{"formula": "MgZnO2", "sg": "P3m1", "case": "+1.5% biaxial strain in the (0001) plane", "xc": "PBEsol", "a [Å]": 3.314, "lattice constant c [Å]": 5.023, "density [g/cm3]": 4.229, "nearest-neighbor distance averaged over all atoms [Å]": 1.982, "shortest Mg–neighbor distance in the first coordination shell [Å]": 1.976, "distance from Mg to its farthest first-shell neighbor [Å]": 1.998}
{"formula": "Li2CN2", "sg": "I4/mmm", "case": "+2% uniaxial strain along [001]", "xc": "PBEsol", "a [Å]": 3.625, "lattice constant c [Å]": 8.867, "density [g/cm3]": 1.536, "nearest-neighbor distance averaged over all atoms [Å]": 1.566, "shortest Li–neighbor distance in the first coordination shell [Å]": 2.061, "distance from Li to its farthest first-shell neighbor [Å]": 2.061, "observed": "unstrained Li2CN2 (tetragonal, I4/mmm): a = 3.69, c = 8.67 Å, density = 1.51 g/cm³"}